Simulation summary

Q: What does HSE06 give for Cu on B's site in BN (space group F-43m) (charge 0, spin 1, about C2v symmetry, nucleus: B with 4 N at 1.54 to 1.57 Å, 2.59 Å from the atom with the most spin, mean of 2 alike)?
A: The ¹¹B quadrupolar coupling constant C_Q is -0.19 MHz, the N↑ − N↓ in the atom's Voronoi cell is 0.000 electrons, the s-orbital spin population in the atom's PAW sphere is -0.002 electrons and the p contribution to the site's PAW-sphere spin magnetisation is -0.005 electrons.

Task: estimate the HSE06 result for B on Ga's site next to Be on Ga's site in wurtzite GaN (space group P63mc) (charge 0, spin 1/2, about Cs symmetry, nucleus: B with 4 N at 1.60 to 1.67 Å, part of the defect, 1.6 Å from the atom with the most spin).
Answer: ¹¹B quadrupolar coupling constant C_Q 0.29 MHz, asymmetry parameter η 0.30, N↑ − N↓ in the atom's Voronoi cell -0.013 electrons, s-orbital spin population in the atom's PAW sphere -0.005 electrons and p contribution to the site's PAW-sphere spin magnetisation -0.015 electrons